Computed values

## Al3Pd2 (space group P-3m1), free-standing 3.1 nm thick (0001) film, 30 atomic layers thick, Al surface and Pd subsurface layers on each side, 1.02 Å apart before relaxation
DFT-r2SCAN results
relaxed interlayer spacing d_1,2 (layers numbered from the top): 0.869 Å
relaxed interlayer spacing d_2,3 (layers numbered from the top): 0.734 Å
relaxed interlayer spacing d_3,4 (layers numbered from the top): 0.967 Å

## Ni (space group Fm-3m), free-standing 1.4 nm thick (111) film, 7 atomic layers
DFT-PBEsol results
relaxed interlayer spacing d_1,2 (layers numbered from the top): 1.974 Å
relaxed interlayer spacing d_2,3 (layers numbered from the top): 1.999 Å
relaxed interlayer spacing d_3,4 (layers numbered from the top): 2.005 Å